A C atom (bonded to 3 H and C) of intact adsorbed BuSH on pristine ruthenium (0001) substrate (coverage 0.99 per nm²) was studied in r2SCAN on r2SCAN+rVV10 geometries (remark: at best metastable, as a reacted form is lower; the hole is probably overscreened in this small cell), where its Bader charge of C (with the core hole, counting its charge) equals -1.11 e and its adsorbate's gain of Bader electrons with the core hole (which overstates the charge transfer) equals 0.38. A C atom (bonded to 2 H, C and S) of intact adsorbed EtSH on amorphous SiO2 after drying, with 1.4 free OH/nm² and exposed, strained Si centers (coverage 0.69 per nm²) was studied in r2SCAN on r2SCAN+rVV10 geometries (remark: one small patch, and a learned potential made the glass; the surface is metastable, as it has a lower form; at best metastable, as a reacted form is lower), where its Bader charge of C (ground state) equals -0.10 e, its Bader charge of C (with the core hole, counting its charge) equals -1.09 e and its adsorbate's gain of Bader electrons with the core hole (which overstates the charge transfer) equals 0.14.